formula, space group, system, functional, remark, result
Gd₂Ge₂O₇, C2/m, "(110) facet, film thickness 16.6 Å", DFT (PBEsol), -, ⟨d_NN⟩ 1.843 angstrom; z_max − z_min of the slab's atomic positions 15.55 angstrom; shortest interatomic distance d_min 1.733 angstrom
Cl₆CoLiRb₂, P-3m1, "neutral O in an interstitial position, periodic cell with 30 atoms", hybrid DFT (HSE06), -, calculated width of the largest electronic gap close to E_F 3.134 eV; calculated highest occupied to lowest unoccupied eigenvalue gap 3.134 eV
Mg₂ScSn₃, Cmmm, -, PET-OMat-S (machine-learned potential), -, bulk modulus 55 GPa
tetragonal SiS2, I-42d, "Ge substituting for Si, 1 in 16", DFT (r2SCAN), -, calculated width of the largest electronic gap close to E_F 3.314 eV; calculated highest occupied to lowest unoccupied eigenvalue gap 3.314 eV
KSb₅V₃, P6/mmm, "Si incorporated on the Sb sublattice (3-fold site), sublattice concentration 1/15", DFT (PBEsol), -, electronic density of states near the Fermi level (within about 0.4 eV) 0.573 states/eV per atom
Al₄Cr₂Zr, I4/mmm, "neutral Al-on-Cr antisite defect, periodic cell with 28 atoms", DFT (PBEsol), -, electronic density of states near the Fermi level (within about 0.4 eV) 0.677 states/eV per atom
Nb3CN2, P-6m2, "neutral C vacancy, 48-atom cell, from the pure elements", DFT (PBEsol), -, E_f 1.86 eV
NbW3S7Te, P3m1, "P substituting for S (site 4 of 7), 1 in 21", GFN1-xTB (tight binding), -, electronic density of states near the Fermi level (within about 0.4 eV) 0.434 states/eV per atom
As₄Te₃, R-3m, -, TASK, doubtful, electronic density of states near the Fermi level (within about 0.4 eV) 0.159 states/eV per atom
Al₃As₂BP₂, Cm, -, rev-vdW-DF2, -, mixing enthalpy with respect to Cm Al₃BAs₄ and Cm Al₃BP₄ -6.426 meV per atom
CsTlF2, C2/m, -, hybrid DFT (HSE06), -, formation energy -2.24 eV/atom
Ti2Ge, P63/mmc, "(10-10) surface, 11.6 Å film", PET-MAD-S 1.6 (machine-learned potential), -, surface formation energy 2.14 J m⁻²
Sc3InO, Pm-3m, -, HSE12s, -, electronic density of states near the Fermi level (within about 0.4 eV) 0.632 states/eV per atom
YC, C2/m, "(010) surface, 5.2 Å film", DFT (PBEsol), -, vacuum work function 3.20 eV
ordered Sn₀.₃₁₂₅Ge₀.₆₈₇₅, Pm, "Si incorporated on the Sn sublattice (site 5 of 5), sublattice concentration 1/10", SOGGA, doubtful: it includes the strain energy of another functional's geometry, ΔE_sub -0.11 eV
GaKPo₂, I4/mcm, "Ge incorporated on the Ga sublattice, sublattice concentration 1/8", revPBE0, doubtful, total spin magnetic moment of the cell 1 μ_B